Calculations on TiPbCSn in P3m1 with MACE-MPA-0 (machine-learned potential) yield a volume of 21 A^3/atom. With r2SCAN meta-GGA, we obtain for Ge₂Si in Imm2 (at 8 GPa) a softest optical mode frequency at q = 0 (negative if unstable) of 85.28 cm^-1. Calculations on a 2D form of SnTe (stannous telluride) with GGA-PBEsol yield an ionization potential (IP) of 4.0 eV. Calculations on SnSiO₄ in P4̄2₁m (+0.75% biaxial strain in the (001) plane) with PBE+D3 yield an average electron effective mass of 0.26 mₑ.